AlIn<sub>2</sub>La (P4/mmm, #123) by r2SCAN => lanthanum electric field gradient (V<sub>zz</sub>) 1.31 ×10²¹ V/m², η<sub>Q</sub>(La) 0.00, abs(C<sub>Q</sub>) for La 6.53 MHz, max. NQR freq. (La) 1.40 MHz, indium electric field gradient (V<sub>zz</sub>) 11.1 ×10²¹ V/m², η<sub>Q</sub>(In) 0.10
Hf<sub>2</sub>MgO<sub>5</sub> (Cmcm, #63) by r2SCAN => magnesium electric field gradient (V<sub>zz</sub>) 0.96 ×10²¹ V/m², η<sub>Q</sub>(Mg) 0.24, abs(C<sub>Q</sub>) for Mg 4.64 MHz, max. NQR freq. (Mg) 1.38 MHz, hafnium electric field gradient (V<sub>zz</sub>) -9.52 ×10²¹ V/m², η<sub>Q</sub>(Hf) 0.66